DFT results

Pt3STe4Se (space group R3)
functional: SCAN+rVV10
cell volume per atom: 23 Å³ per atom

monoclinic GaTe (space group C2/m), +3% uniaxial strain along [010]
functional: r²SCAN+D3(BJ)
maximum distance from Te to its first-shell neighbors: 2.701 angstrom
mean transverse strain ε_trans: -0.922 %

Sn2Hg2ZnS5 (space group R3m)
functional: r2SCAN meta-GGA
theoretical direct band gap: 0.418 eV

B2 MnNi (space group Pm-3m), uniaxial strain ∥ [110]: +0.8%
functional: r2SCAN meta-GGA
mass density: 7.531 g/cm³
average nearest-neighbor distance: 2.529 angstrom
minimum first-shell distance around Ni: 2.529 angstrom
maximum distance from Ni to its first-shell neighbors: 2.540 angstrom
mean transverse strain ε_trans: -0.215 %